rhombohedral MgCaP$_2$Se$_6$ (R3) was studied in TASK, where its theoretical band gap equals 3.20 eV. Within GGA-PBEsol, P replacing Se (P$_{\mathrm{Se}}$) (site 2 of 3) in monoclinic Ba$_2$GeSe$_4$ (P2$_1$/m) (1 of 16 replaced) is found to have a net spin moment of the cell of 1 μB and a largest spin moment on one atom of 0.233 μB. Within HSE, a neutral B-on-C antisite (B$_{\mathrm{C}}$) (site 2 of 2) in tetragonal YLaBC$_2$ (I4mm) (pure-element reservoirs, 25-atom supercell) (remark: doubtful: it includes the strain energy of another functional's geometry) is found to have a formation energy of 0.35 eV. Within HSE12s, a (010)-oriented film of AgW$_5$ (slab thickness ca. 14 Å, Miller indices {100} in the underlying cubic lattice, Ta substitution at the outermost W positions) is found to have a theoretical band gap of 0.00 eV.